Simulation summary

DFT (r2SCAN) predicts that Fe2Pd3Au (P4/mmm) has an energy of formation of -0.1 eV/atom.
DFT (r2SCAN) gives Au substituting for Ni (next to 4 Ni, 4 Pd and 4 Pt) in FePtPd2Ni4 (Pmmm) (1 in 16) a substitution energy of 0.3 eV.